DFT results

* Mo2C (P-31m): hybrid DFT (HSE06) density of states within about 0.4 eV of the Fermi level 0.498 states/eV per atom
* Pd₃AgCu₂ (P4/mmm, tetragonal): hybrid DFT (HSE06) density of states within about 0.4 eV of the Fermi level 0.369 states/eV per atom
* Hf₃Ta₂Ge₃ (P6₃/mcm, hexagonal): DFT (r2SCAN) density of states within about 0.4 eV of the Fermi level 0.504 states/eV per atom
* Ge₃Si₂C (P3m1, trigonal), neutral C vacancy defect (Vac_C), 24-atom cell: DFT (r2SCAN) density of states within about 0.4 eV of the Fermi level 0.175 states/eV per atom
* Mg2YPt9 (P4/mmm), Cd substituting for Mg, 1 in 4: hybrid DFT (HSE06) density of states within about 0.4 eV of the Fermi level 0.626 states/eV per atom
* YWO4 (Cmmm), neutral W-on-Y antisite, 24-atom cell: vdW-DF-C09 density of states within about 0.4 eV of the Fermi level 0.442 states/eV per atom
* Al₂Zr₂TeSe (P4mm, tetragonal): r²SCAN+rVV10 density of states within about 0.4 eV of the Fermi level 0.639 states/eV per atom
* YPt2Ge (P63/mmc), Al substituting for Pt, 1 in 16: HSEsol density of states within about 0.4 eV of the Fermi level 0.278 states/eV per atom
* Sc₆SeS₅ (C2/m, monoclinic), S-site P (P_S) (site 2 of 3), 1 in 20: r²SCAN+D3(BJ) density of states within about 0.4 eV of the Fermi level 0.494 states/eV per atom
* Ti4CO5 (P-1): DFT (r2SCAN) density of states within about 0.4 eV of the Fermi level 0.384 states/eV per atom
* MgSc₂Hf (P4/mmm, tetragonal), neutral Mg-on-Sc antisite defect (Mg_Sc), 48-atom cell: mBEEF density of states within about 0.4 eV of the Fermi level 0.936 states/eV per atom
* ε-TiO, Ti-site Gd (Gd_Ti) (6-fold site), 1 in 18: DFT (r2SCAN) density of states within about 0.4 eV of the Fermi level 0.134 states/eV per atom, spin polarisation near the Fermi level -0.27 %, net spin moment of the cell 6.94 μB, largest spin moment on one atom 6.753 μB
* TaZn₂Al₅ (C2/m, monoclinic): DFT-PBEsol density of states within about 0.4 eV of the Fermi level 0.372 states/eV per atom
* A15 V₃Al: DFT-PBEsol density of states within about 0.4 eV of the Fermi level 1.495 states/eV per atom
* Pt₁₆GaCu₁₅ (R3̄m, rhombohedral): DFT-PBEsol density of states within about 0.4 eV of the Fermi level 0.509 states/eV per atom
* Na₅Li₃ (Im3̄m, cubic): HSE12s density of states within about 0.4 eV of the Fermi level 0.448 states/eV per atom
* 1T-TiSe₂, Ti-site Te (Te_Ti), 1 in 9: vdW-DF2 density of states within about 0.4 eV of the Fermi level 0.342 states/eV per atom
* Ni₄ZnAl₃ (P4/mmm, tetragonal), Al-site Ga (Ga_Al) (site 1 of 2), 1 in 12: r²SCAN+SOC density of states within about 0.4 eV of the Fermi level 0.465 states/eV per atom
* LaIrPtGa₂ (Cmme, orthorhombic), Ga-site Ge (Ge_Ga) (5-fold site), 1 in 12: DFT (r2SCAN) density of states within about 0.4 eV of the Fermi level 0.496 states/eV per atom
* FeIr6Pt (P4/mmm), Ag substituting for Ir (next to 2 Fe, 8 Ir and 2 Pt), 1 in 24: mBEEF density of states within about 0.4 eV of the Fermi level 1.039 states/eV per atom, spin polarisation near the Fermi level 14.44 %, net spin moment of the cell 12.7 μB, largest spin moment on one atom 3.236 μB
* CaMg14Hf (P4/mmm), neutral Mg vacancy (site 4 of 5), 32-atom cell: HISS density of states within about 0.4 eV of the Fermi level 0.472 states/eV per atom
* HfZrNb₂Se₆Te₂ (Pm, monoclinic): r²SCAN+rVV10 density of states within about 0.4 eV of the Fermi level 0.480 states/eV per atom, shear modulus (Hill average) 26.14 GPa, Young's modulus (Hill average) 63.45 GPa, energy of mixing from HfNbSe3Te and ZrNbSe3Te in the Pm structure 2.339 meV/atom, Poisson's ratio (Hill average) 0.213
* AgPd₁₁Cu₄B₂ (Pm, monoclinic), close pair: DFT (r2SCAN) (remark: doubtful: the cells may differ in a second way, such as a distortion that only some of them made, so their differences needn't come from the stated change) density of states within about 0.4 eV of the Fermi level 0.420 states/eV per atom, interaction energy of the pair (negative for attraction) -0.254 eV
* PdAl₃ (Pnma, orthorhombic), neutral Pd vacancy defect (Vac_Pd), 32-atom cell: hybrid DFT (HSE06) density of states within about 0.4 eV of the Fermi level 0.258 states/eV per atom
* TaNb14Ir (Cmmm), neutral Nb vacancy (site 3 of 6), 32-atom cell: DFT-PBEsol density of states within about 0.4 eV of the Fermi level 1.173 states/eV per atom
* Au5Ag2In6Sb2 (P1), Ge substituting for In (site 4 of 6), 1 in 12: DFT (r2SCAN) density of states within about 0.4 eV of the Fermi level 0.309 states/eV per atom
* CaPt4P2 (P42/mnm), neutral Ca-on-Pt antisite, 28-atom cell: hybrid DFT (HSE06) density of states within about 0.4 eV of the Fermi level 0.316 states/eV per atom
* In₃GaP₂Sb₂ (R3m, rhombohedral), Ga-site Zn (Zn_Ga), 1 in 4: r²SCAN+SOC density of states within about 0.4 eV of the Fermi level 0.116 states/eV per atom
* VIr₇ (Fm3̄m, cubic): r²SCAN+D3(BJ) density of states within about 0.4 eV of the Fermi level 0.746 states/eV per atom
* Sc₉Ga₃O₂ (P3̄m1, trigonal), Ga-site Pb (Pb_Ga) (site 2 of 2), 1 in 6: DFT (LDA) density of states within about 0.4 eV of the Fermi level 0.882 states/eV per atom
* YPd6Bi (P4/mmm): BEEF-vdW density of states within about 0.4 eV of the Fermi level 0.458 states/eV per atom
* Si₂C (I4̄m2, tetragonal), Si-site Bi (Bi_Si) (next to 4 C), 1 in 20: DFT-PBEsol density of states within about 0.4 eV of the Fermi level 0.246 states/eV per atom